Simulation summary

crystal  system  functional  remark  charge state stable throughout the band gap of InP [e]
interstitial H in the near-interface region of the Al2O3/In-terminated InP(001) system  1.7 Å into the InP from interface 2, the lower cation-terminated (001) face of InP against Al2O3, bonded to 1 P at charge +1, bonded to 1 P at charge -1  HSE06  one site in one model; shallow levels aren't counted  1
interstitial H in the near-interface region of the HfO2/In-terminated InP(001) system  1.3 Å into the InP from interface 2, the lower cation-terminated (001) face of InP against HfO2, bonded to 1 O at charge +1, bonded to 1 Hf + 1 In at charge -1  r²SCAN  one site in one model; shallow levels aren't counted; its depth differs with its charge  1